In$_{3}$Al$_{2}$AsSb$_{4}$ (No. 160) by PET-OMAD-S (machine-learned potential) (remark: without LO-TO splitting) → maximum zone-center phonon frequency (no LO-TO splitting) 340 cm^-1
BaAg$_{3}$Si (No. 107) by HSE06 hybrid DFT (remark: without LO-TO splitting) → maximum zone-center phonon frequency (no LO-TO splitting) 266 cm^-1
Co$_{4}$Al$_{3}$Ge (No. 123), -3% biaxial strain in the (001) plane by MACE-MPA-0 (machine-learned potential) (remark: without LO-TO splitting) → maximum zone-center phonon frequency (no LO-TO splitting) 375 cm^-1
CClF$_{3}$ (No. 36), at 8 GPa by r²SCAN+D3(BJ) (remark: without LO-TO splitting) → maximum zone-center phonon frequency (no LO-TO splitting) 1175 cm^-1
TaRu$_{5}$Si$_{4}$ (No. 123), at 8 GPa by HSE06 hybrid DFT (remark: without LO-TO splitting) → maximum zone-center phonon frequency (no LO-TO splitting) 486 cm^-1
Mg2SeTe (R3m) by PET-OMat-S (machine-learned potential) (remark: without LO-TO splitting) → maximum zone-center phonon frequency (no LO-TO splitting) 287 cm^-1
NaLiTeO$_{4}$ (No. 82), +0.8% uniaxial strain along [110] by DFT (PBEsol) (remark: without LO-TO splitting) → maximum zone-center phonon frequency (no LO-TO splitting) 769 cm^-1
TaRuAl (No. 74) by r2SCAN meta-GGA (remark: without LO-TO splitting) → maximum zone-center phonon frequency (no LO-TO splitting) 531 cm^-1
TaN (No. 189), at 4 GPa by r2SCAN meta-GGA (remark: without LO-TO splitting) → maximum zone-center phonon frequency (no LO-TO splitting) 711 cm^-1
Ga5AgS8 (F-43m) by PET-MAD-S 1.6 (machine-learned potential) (remark: without LO-TO splitting) → maximum zone-center phonon frequency (no LO-TO splitting) 431 cm^-1
Si$_{5}$CGe$_{4}$ (No. 160), -3% uniaxial strain along [0001] by DFT (PBEsol) (remark: without LO-TO splitting) → maximum zone-center phonon frequency (no LO-TO splitting) 757 cm^-1
Ta$_{3}$W$_{4}$Mo (No. 25) by DFT (PBEsol) (remark: without LO-TO splitting) → maximum zone-center phonon frequency (no LO-TO splitting) 252 cm^-1